First-principles data

| formula | space group | system | functional | remark | result |
|---|---|---|---|---|---|
| Cd5S7SeZn3 | P3m1 | neutral V(Cd) defect (site 3 of 5), 48 atoms per supercell | DD-r2SCANH | doubtful | total magnetization of the cell 0.000 μ_B; highest spin magnetic moment among all atomic sites 0.141 μ_B |
| YCuZn intermetallic | P-62m | (10-10)-oriented surface, d_slab = 12.2 Å | hybrid DFT (HSE06) | - | vacuum work function 3.15 eV |
| francium lithium sulfide FrLi3S2 | P-3m1 | - | hybrid DFT (HSE06) | - | heat of formation -1.09 eV per atom |
| IrRh4 intermetallic | R-3m | (10-11)-oriented surface, d_slab = 6.9 Å | N12 | doubtful: it includes the strain energy of another functional's geometry | E_surf 2.71 J/m^2 |
| indium telluride In2Te3 | P1 | Sn(In) defect (4-fold site), 1 of 14 replaced | rVV10 | - | calculated energy separation between the highest filled and lowest empty states 0.000 eV |
| Ba2AgZn7 intermetallic | P-4m2 | Al(Zn) defect (site 3 of 5), 1 of 28 replaced | hybrid DFT (HSE06) | - | substitution energy -0.15 eV |
| La5InAl4 intermetallic | P4/mmm | Pb(Al) defect (site 2 of 2), 1 of 16 replaced | rMS-RPBEl | doubtful: it includes the strain energy of another functional's geometry | substitution energy -0.43 eV |
| bismuth selenide Bi8Se3 | C2/m | Cl(Se) defect (6-fold site), 1 of 9 replaced | DFT (LDA) | doubtful: it includes the strain energy of another functional's geometry | substitution energy -0.46 eV |
| Hf3O | P6322 | (11-20) surface, 13.8 Å film | HISS | - | calculated band gap 0.00 eV |
| calcium magnesium titanium oxide CaMgTi2O6 | R3 | neutral V(O) defect (4-fold site), 40-site supercell, all Δμ = 0 relative to the elemental phases | SevenNet-0 (machine-learned potential) | - | energy of formation 5.50 eV |
| rubidium yttrium thallium sulfide RbY2TlS4 | P-6m2 | - | DFT (LDA) | - | calculated direct gap Eg,dir 2.677 eV |
| BaPt2Zn2 | I4/mmm | Sr substituting for Ba, 1 in 5 | r2SCAN+SOC | - | electronic density of states near the Fermi level (within about 0.4 eV) 0.367 states/eV per atom |